When marcasite-type RuAs2 (space group Pnnm) is calculated with DFT-PBEsol, the VRH shear modulus G is 114.9 GPa and the Young's modulus (Voigt–Reuss–Hill average) is 281.4 GPa.
When monoclinic Sc2ZnSiO6 (space group P21/c) is calculated with SevenNet-0+D3(BJ) (machine-learned potential), the VRH shear modulus G is 71.69 GPa, the Young's modulus (Voigt–Reuss–Hill average) is 190.3 GPa, the Poisson's ratio from the Hill-averaged bulk and shear moduli is 0.327, the longitudinal wave velocity of the polycrystalline aggregate is 7.660 km/s, the isotropic aggregate V_S is 3.884 km/s and the Debye temperature from elastic wave velocities is 606.5 K.
When orthorhombic KBiHf2O6 (space group Amm2) is calculated with MACE-MPA-0 (machine-learned potential), the VRH shear modulus G is 70.33 GPa, the Young's modulus (Voigt–Reuss–Hill average) is 179.7 GPa, the Poisson's ratio from the Hill-averaged bulk and shear moduli is 0.278, the longitudinal wave velocity of the polycrystalline aggregate is 5.336 km/s, the isotropic aggregate V_S is 2.961 km/s and the Debye temperature from elastic wave velocities is 402.6 K.
When trigonal Hg2Cd4Se3Te3 (space group P3m1) is calculated with Stillinger-Weber (force field), the VRH shear modulus G is 21.31 GPa, the Young's modulus (Voigt–Reuss–Hill average) is 55.56 GPa, the elastic stiffness c11 is 76.75 GPa, the elastic stiffness c12 is 33.75 GPa, the elastic stiffness c13 is 30.37 GPa and the elastic stiffness c33 is 81.68 GPa.
We ran PET-OMAD-S (machine-learned potential) on Pb2CGe (space group P-4m2) and found that its VRH shear modulus G is 17.48 GPa, its Young's modulus (Voigt–Reuss–Hill average) is 47.55 GPa, its elastic stiffness c11 is 80.12 GPa, its elastic stiffness c12 is 43.81 GPa, its elastic stiffness c13 is 48.33 GPa and its elastic stiffness c33 is 70.56 GPa.
We ran PET-OMAD-S+D3(BJ) (machine-learned potential) on trigonal Ga2TeSe (space group P-3m1) and found that its VRH shear modulus G is 21.56 GPa, its Young's modulus (Voigt–Reuss–Hill average) is 54.06 GPa, its elastic stiffness c11 is 85.66 GPa, its elastic stiffness c12 is 25.65 GPa, its elastic stiffness c13 is 15.26 GPa and its elastic stiffness c33 is 55.80 GPa.
We ran MACE-MPA-0 (machine-learned potential) on orthorhombic Pt2GeSi (space group Pmc21) and found that its VRH shear modulus G is 52.45 GPa and its Young's modulus (Voigt–Reuss–Hill average) is 142.4 GPa.
When trigonal Pb2GeSe3 (space group P-3m1) is calculated with DFT (LDA) (remark: doubtful), the VRH shear modulus G is 39.67 GPa, the Young's modulus (Voigt–Reuss–Hill average) is 98.19 GPa, the elastic stiffness c11 is 111.4 GPa, the elastic stiffness c12 is 27.43 GPa, the elastic stiffness c13 is 46.55 GPa and the elastic stiffness c33 is 97.66 GPa.